DFT results

With r2SCAN meta-GGA, we obtain for TaIrCo<sub>4</sub> (F-43m) (+1.5% (001) biaxial strain, out-of-plane dimension fixed) a density of states within about 0.2 eV of the Fermi energy of 0.871 states/eV per atom, a spin polarization P close to the Fermi level of -59.75 % and a highest spin magnetic moment among all atomic sites of 1.967 Bohr magnetons.
With BLYP, we obtain for Ti<sub>3</sub>RuZn<sub>2</sub> (P4/mmm) (+3% [001] uniaxial strain) a density of states within about 0.2 eV of the Fermi energy of 0.530 states/eV per atom.
Calculations on Cu2Co3In3 (P-62m) with r2SCAN meta-GGA yield a density of states within about 0.2 eV of the Fermi energy of 0.420 states/eV per atom, a spin polarization P close to the Fermi level of -3.73 % and a highest spin magnetic moment among all atomic sites of 1.665 Bohr magnetons.
With HSE06 hybrid DFT, we obtain for ZrPt<sub>6</sub>Ag (P4/mmm) a density of states within about 0.2 eV of the Fermi energy of 0.620 states/eV per atom.
With DFT (PBEsol), we obtain for AgSn2Sb (R-3m) (-0.5% biaxial strain in the (0001) plane) a density of states within about 0.2 eV of the Fermi energy of 0.427 states/eV per atom, a mean Fermi speed of 9.534 10⁵ m/s, a strain energy of 0.144 meV atom⁻¹ and a mean in-plane stress σ<sub>∥</sub> (positive = tensile) of -0.162 GPa.
With TM, we obtain for Sr<sub>4</sub>Ag<sub>3</sub>Sn (Pmm2) (under biaxial strain of +2% in the (001) plane) a density of states within about 0.2 eV of the Fermi energy of 0.733 states/eV per atom.
With DFT (PBEsol), we obtain for IrPd2Ge4 (P-1) (-2% uniaxial strain along [001]) (remark: doubtful: it relaxed to a cell whose proportions differ from the given one's by over 8%) a density of states within about 0.2 eV of the Fermi energy of 0.324 states/eV per atom, a strain energy of 3.793 meV atom⁻¹ and a uniaxial stress σ (positive in tension) of -3.376 GPa.
Calculations on Y<sub>3</sub>Zn<sub>2</sub>Ga (P-3m1) (under biaxial strain of +2.4% in the (0001) plane) with rMS-RPBEl yield a density of states within about 0.2 eV of the Fermi energy of 0.823 states/eV per atom.